the gas-phase dissociation Hf(CF3)Cl3⁻ → Hf(CF3)Cl2⁻ + Cl / ωB97M-V//ωB97X-D3(BJ) (remark: not checked against measurements; spin-contaminated) / dissociation energy at 0 K 5.37 eV
gaseous Ru(dmp)3, dmp: 3-dimethylaminopropyl / ωB97M-V//PBE0-D3(BJ) / ground-state spin multiplicity 2
m-hafnium oxide, Hf-site Ba, charge -2 / r²SCAN / Bader charge of O (mean over 2 atoms 2.4 Å from the defect's centre, the lower in value of 2 sorts there) -1.31 e / Bader charge of O (one atom 2.4 Å from the defect's centre, the higher in value of 2 sorts there) -1.27 e / Bader charge of O (one atom 2.5 Å from the defect's centre) -1.33 e / Bader charge of O (mean over 2 atoms 2.6 Å from the defect's centre, the lower in value of 2 sorts there) -1.35 e / Bader charge of O (one atom 2.6 Å from the defect's centre, the higher in value of 2 sorts there) -1.28 e / Bader charge of Hf (one atom 3.4 Å from the defect's centre) 2.61 e
InGaZnO₄ (amorphous, low density, 5.53 g/cm³), O atom (bonded to 1 In, 1 Ga and 2 Zn; to 1 Ga and 2 Zn without the defect; 3.56 Å from the defect) at an O vacancy (charge +2; the missing O was bonded to 1 In, 2 Ga and 1 Zn; nearest metals In at 2.4 Å, Ga at 2.5 Å, Zn at 2.5 Å, Ga at 2.7 Å and Ga at 3.3 Å) / r²SCAN (remark: not checked against measurements; a learned potential made the glass; without the cell's charged background, about 0.2 eV higher per unit of positive charge; with the core hole its sign may differ) / initial-state O 1s binding-energy shift (relative to its element's mean in the defect-free film) -0.12 eV / initial-state O 1s binding-energy shift (relative to the same atom without the defect) 0.06 eV
clean α-Al₂O₃(0001), Si atom (in SiH3; bonded to 3 H, and to O of the surface) of reacted SiH3Cl (split into SiH3 (on O) and Cl (on Al)), coverage 0.73 per nm² / r2SCAN+rVV10 (remark: other products may be lower) / shortest bond length Si-H 1.47 Å / longest bond length Si-H 1.50 Å / bond length Si-O (to the surface) 1.69 Å / height above the adsorbate-free surface's top heavy atom 1.7 Å
the reactant complex of the gas-phase ligand exchange ScCp3 + Al(CH3)3 → Sc(CH3)Cp2 + Al(CH3)2Cp, singlet / ωB97X-D3(BJ) / entropy at 298 K and 1 bar relative to the separated reactants -159.8 J/(mol K) / total Hirshfeld charge on the first reactant's atoms 0.25 e
amorphous multicomponent oxide with In, Ga and Zn cations in a mole ratio of 1:1:2, Ga atom (bonded to 4 O; 2.72 Å from the defect) at interstitial H (charge +1; as a hydroxyl; nearest metals Ga at 2.3 Å, Zn at 2.4 Å, Ga at 2.7 Å, Zn at 2.9 Å and Ga at 3.6 Å) / LAK on r2SCAN geometries (remark: such values missed their lab check; a learned potential made the glass) / quadrupole coupling C_Q of ⁷¹Ga -16.3 MHz
TiN(111) surface with a full O monolayer at bulk-continuation N sites, one in three O present as O-H, reaction O-H* + MoO2Br2 → O-MoOBr2(OH)*, 0.93 nm² cell, gas at 10 Pa / transition-state theory on optB88-vdW//r2SCAN+rVV10 (remark: r2SCAN+rVV10 missed its lab check on sticking probabilities; crowded by its periodic images; the adsorbed molecule is an ion; the product can fall back, so it assumes a further step that takes 1 s) / log10 of the net rate per site in s⁻¹, ignoring competing reactions (150 °C) 0.2 / log10 of the net rate per site in s⁻¹, ignoring competing reactions (250 °C) -2.2 / log10 of the net rate per site in s⁻¹, ignoring competing reactions (350 °C) -4.1 / log10 of the net rate per site in s⁻¹, ignoring competing reactions (450 °C) -5.4
α-cristobalite SiO₂(101) with single silanols (one OH per surface Si) at 4.9 per nm², reaction O-Hf(C5H5)(NMe2)2* + O3 → O-Hf(NMe2)2(C5H5O3)* (oxidant's insertion; following O-H* + HfCp(NMe2)3 → O-Hf(C5H5)(NMe2)2* + HNMe2; the grafted Hf is bonded to one O of the surface), 1.63 nm² cell / transition-state theory on HSE06-D3(BJ)//r2SCAN+rVV10 (remark: not checked against measurements; a lower path may exist; a spin crossing wasn't calculated; an electron probably moves on adsorption; its electronic state is in doubt; one determinant describes ozone poorly; the surface has already gained unpaired spins) / log10 of the rate constant of crossing the barrier in s⁻¹ (from the adsorbed state, 100 °C) 3.1 / log10 of the rate constant of crossing the barrier in s⁻¹ (from the adsorbed state, 200 °C) 4.9 / log10 of the rate constant of crossing the barrier in s⁻¹ (from the adsorbed state, 300 °C) 6.0 / log10 of the rate constant of crossing the barrier in s⁻¹ (from the adsorbed state, 400 °C) 6.8
gas-phase ion-pair process e⁻ + BF(NH₂) → BF⁺ + NH₂⁻ + e⁻ / PBE0-D3(BJ)//ωB97X-D3(BJ) (remark: not checked against measurements) / thermochemical threshold energy at 0 K 13.93 eV
gaseous InCl2(NMe3), name: dichloro(trimethylamine)indium / ωB97M-V//ωB97X-D3(BJ) / In 5s share of the extra electron's orbital in the relaxed anion 46 % / Cl 3p share of the extra electron's orbital in the relaxed anion 29 % / In 5p share of the extra electron's orbital in the relaxed anion 16 % / root-mean-square radius of the extra electron's orbital in the relaxed anion 2.2 Å
Mo3Al2C (P4132), r2SCAN structure / r2SCAN + Boltzmann transport with a constant relaxation time (remark: this method missed its lab check on Hall coefficients for a constant mean free path) / ordinary weak-field Hall coefficient at 295 K (negative if electron-like) 12.5 ×10⁻¹⁰ m³/C